Sr3BrCl5 [#38] by DFT-PBEsol → static k value 10
TiSiO4 [#65], at 20 GPa by revTPSS → volume per atom 9 Å3/atom
BaNiGa [#194] by DFT-PBEsol → volume per atom 24 Å3/atom
CdSb2 [#98], (110)-plane biaxial strain: +0.75% by SG4 → volume per atom 31 Å3/atom
SrGeV2O8 [#12] by DFT-PBEsol → volume per atom 14 Å3/atom
Cu5In [#12] by DFT-r2SCAN (remark: without LO-TO splitting) → highest Γ-point phonon frequency 233 cm⁻¹
YRhCoP2 [#119] by DFT-PBEsol (remark: not the ground state) → c13 132.1 GPa, c33 301.6 GPa, c44 99.27 GPa, max. atomic spin moment ms 0.482 μ_B, VRH Poisson's ratio 0.281, polycrystalline longitudinal elastic wave velocity vl 6.164 km/s
BaCdPH [#186] by DFT-PBEsol → CBM effective mass 0.37 m_e
Ti6Cd2Cu [#69], +2.25% axial strain along [010] at fixed cross-section by DFT-r2SCAN → average nearest-neighbor distance 2.789 Å, shortest Cu–X distance (X in the first shell) 2.776 Å, maximum first-shell Cu–neighbour separation r_max 3.041 Å
Li2SrPbAs2 [#164] by DFT-PBEsol → direction-averaged hole mass mh (harmonic mean) 0.194 m_e, Hill shear modulus 31.05 GPa, Young's modulus (Voigt–Reuss–Hill average) 75.89 GPa, c11 94.28 GPa, c12 18.45 GPa
Ti2Co3Cu [#166] by DFT-r2SCAN (remark: doubtful) → magnetic moment 0.4 μ_B/atom
zinc-blende AlAs by GW (G0W0@PBE) → calculated direct gap Eg,dir 2.954 eV [experiment: smallest direct gap = 3.13 eV (Γ point)]